According to r2SCAN meta-GGA, Cu2Mg2Ba [I4/mmm] has a min. optical phonon freq. at Γ (imag. as negative) of 94.43 cm-1.
At the DFT-LDA level, CuW [P63/mmc] shows a formation enthalpy of 1.16 eV/atom.